DFT results

CuIn3Si2 (space group P63/mmc, hexagonal); r2SCAN; heat of formation 0.19 eV/atom
CaVSiO5 (space group P21/c, monoclinic); r2SCAN; average volume per atom 11.3 A^3/atom
lanthanum tantalum oxynitride (LaTaON2) (space group Pna21, orthorhombic); r2SCANh; heat of formation -2.26 eV/atom
LaAlZrO5 (space group P4/nmm, tetragonal); r2SCAN; heat of formation -3.46 eV/atom
rubidium lead trichloride (RbPbCl3) (space group P4/nmm, tetragonal); r2SCAN+rVV10; heat of formation -1.71 eV/atom
MgAlGeN3 (space group P21, monoclinic); r2SCAN; calculated VBM–CBM gap 3.66 eV
Ni2MoO5 (space group P-1, triclinic); r2SCAN+U; heat of formation -1.59 eV/atom
ZnCrTiSe3S (space group P3m1, trigonal); r2SCAN+rVV10; crystallographic density D_x 5.09 g/cc; formation energy with respect to competing phases 37 meV per atom; cohesive energy of the solid 4.15 eV/atom